First-principles data

Q: What does transition-state theory on RPBE//r2SCAN+rVV10 give for the etch step (*O)SiF3 + *Si-F → *O-*Si + SiF4(g) (SiF4 leaving, with a neighbour's F; once the site has reacted with 2 HF) on a-SiO<sub>2</sub> surface at a coverage of 4.1 F nm⁻² (at the Si that starts bonded to F at 1.56, F at 1.57, F at 1.57 and O at 1.60 Å, whose 1.60 Å bond breaks, 1.45 nm² cell) (remark: r2SCAN+rVV10 missed its lab check on barriers; one patch of a glass that a learned potential made; one site of one small amorphous model; the surface is metastable, as it has a lower form)?
A: The decadic logarithm of the rate coefficient in s⁻¹ for passage over the barrier at 25 °C is -44.9, the decadic logarithm of the rate coefficient in s⁻¹ for passage over the barrier at 250 °C is -20.8 and the decadic logarithm of the rate coefficient in s⁻¹ for passage over the barrier at 600 °C is -8.0.

Q: What does transition-state theory on rev-vdW-DF2//r2SCAN+rVV10 give for the etch step (*N)2TiF2 + HF(g) + H2O(g) → (*N)TiF3 + *NH + H2O(g) (HF breaking the Ti-N back bond, with H2O as the proton's relay; once the site has reacted with 1 HF; Ti in place of the reacting Si atom; the site also has a dative bond to *NH2) on β-Si<sub>3</sub>N<sub>4</sub>(0001) surface with 6.0 NH<sub>2</sub> and 6.0 NH groups per nm² (1.50 nm² cell) (remark: r2SCAN+rVV10 missed its lab check on barriers)?
A: The log10 of the kinetic constant in s⁻¹ for the adsorbed molecule passing over the barrier at 25 °C is -2.1, the log10 of the kinetic constant in s⁻¹ for the adsorbed molecule passing over the barrier at 250 °C is 3.7 and the log10 of the kinetic constant in s⁻¹ for the adsorbed molecule passing over the barrier at 600 °C is 6.8.

Task: estimate the transition-state theory on rev-vdW-DF2//r2SCAN+rVV10 result for the etch step *AlF + HF(g) → *AlF-F + H (on 1 O) (HF splitting its H-F bond; once the site has reacted with 1 HF) on adsorbate-free amorphous Al<sub>2</sub>O<sub>3</sub> (at a site with one Al that starts bonded to F at 1.66, O at 1.71, O at 1.79 and O at 1.83 Å, 1.11 nm² cell) (remark: not checked against measurements; one patch of a glass that a learned potential made).
Answer: log base 10 of the per-second reaction rate constant of the adsorbed species at 25 °C 7.6, log base 10 of the per-second reaction rate constant of the adsorbed species at 250 °C 9.8 and log base 10 of the per-second reaction rate constant of the adsorbed species at 600 °C 11.0